Computed values

With HSE06, we obtain for the (1 1 0) surface plane of ordered Ge0.75Si0.25 (space group I-42d, no. 122) (slab thickness 15.9 Å, H-passivated) an ionization potential of 4.65 eV. Calculations on the neutral N vacancy (site 2 of 2) in AuN3Zr4 (space group P63/mmc, no. 194) (pure-element reservoirs, 48-atom supercell) with HSE06 (remark: doubtful: it includes the strain energy of another functional's geometry) yield an E_f of 3.84 eV. With LDA, we obtain for Sb2Sc2Se3Te3 (space group Cm, no. 8) an effective mass of electrons of 0.36 m0. With HSE06, we obtain for ordered Al0.5Ga1.5Se3 (space group Cm, no. 8) a calculated bandgap of 2.80 eV. Calculations on Cu4Ge2S4Se3TeZn2 (space group P1, no. 1) with HSE06 yield a volume of 21.0 A^3/atom. With SCAN+rVV10, we obtain for a Sb atom occupying a Ti lattice site in gamma AlTi (site fraction 1/16) a DOS within ~0.4 eV of EF of 0.725 states/eV per atom. With HSE12s, we obtain for the (0 1 0) surface plane of SiV5 (space group Cmmm, no. 65) (thickness t = 12.2 Å) (remark: doubtful: it includes the strain energy of another functional's geometry) a γ_surf of 3.26 J m-2. Calculations on a Cd atom occupying a Si lattice site in N2Si (space group Pa-3, no. 205) (dopant: Cd, 6.25%) with r2SCAN yield a total magnetization of the cell of 2 Bohr magnetons and a largest single-site spin moment (m_max) of 0.245 Bohr magnetons. Calculations on a Br atom occupying an I lattice site in a sheet of AcIPt (dopant: Br, 25%) with HSE12 (remark: doubtful) yield a CBM depth below vacuum of 3.91 eV. Calculations on BGaNb2 (space group P63/mmc, no. 194) with BEEF-vdW yield a DOS within ~0.4 eV of EF of 0.321 states/eV per atom. Calculations on a 2D sheet of MnNi2S6 (space group C2/m, no. 12) (layer number N = 1) with r2SCAN yield a CBM depth below vacuum of 5.51 eV. With r2SCAN+rVV10, we obtain for a sheet of SnMoS3Se (space group C2/m) (1 layer) a DOS within ~0.2 eV of EF of 0.341 states/eV per atom.